First-principles data

Formula & Symmetry & Method & Result \\
\hline
Zn$_4$Hg$_2$Se$_4$TeS & Cm, monoclinic & HSE06 & mean atomic volume 25.5 Å³/atom \\
C2INO & P-1 & LDA & mean atomic volume 18.8 Å³/atom \\
YCu$_2$Ge$_2$ & I4/mmm, tetragonal & MN15-L & theoretical E$_{gap}$ 0.00 eV \\
KI$_2$ & C2/m, monoclinic & HSE06 & ΔH$_f$ -1.16 eV atom⁻¹ \\